Computed values

r²SCAN+rVV10 predicts that one Cr adatom on free-standing monolayer h-BN with a four-atom hole (one N and its three neighbours) whose 6 rim atoms each carry one H (remark: this method missed its lab check) has a binding energy (at its deepest site, against the free atom, positive if bound) of 0.31 eV, an energy relative to the free atom (at the transition state for passing through) of 0.80 eV, an energy relative to bulk Cr (at its deepest site) of 3.44 eV, an energy relative to bulk Cr (at the transition state for passing through) of 4.55 eV, an energy relative to an adatom on the pristine sheet (at its deepest site) of -0.05 eV and an energy relative to an adatom on the pristine sheet (at the transition state for passing through) of 1.06 eV.
HSE06+rVV10 on r²SCAN+rVV10 geometries predicts that single Ir atom on suspended single-layer 1T-ZrS<sub>2</sub> with one V_S in the top face (remark: the same calculation in r2SCAN+rVV10 missed its lab check) has a binding energy (at its deepest site, against the free atom, positive if bound) of 6.63 eV, an energy relative to the free atom (at the transition state for passing through) of -4.63 eV, an energy relative to an adatom on the pristine sheet (at its deepest site) of -1.50 eV and an energy relative to an adatom on the pristine sheet (at the transition state for passing through) of 0.51 eV.
r²SCAN+rVV10 predicts that one Na atom on suspended single-layer 1H-WS<sub>2</sub> with a vacancy cluster of one W plus its six nearest-neighbour S atoms (remark: this method missed its lab check; the empty opening is metastable) has a binding energy (at its deepest site, against the free atom, positive if bound) of 3.25 eV, an energy relative to bulk Na (at its deepest site) of -2.12 eV and an energy relative to an adatom on the pristine sheet (at its deepest site) of -2.20 eV.
r²SCAN+rVV10 predicts that one Sn atom on unsupported monolayer h-BN with a four-atom pore (one N and its three neighbours missing) (remark: this method missed its lab check) has a binding energy (at its deepest site, against the free atom, positive if bound) of 7.29 eV, an energy relative to bulk Sn (at its deepest site) of -3.90 eV and an energy relative to an adatom on the pristine sheet (at its deepest site) of -6.73 eV.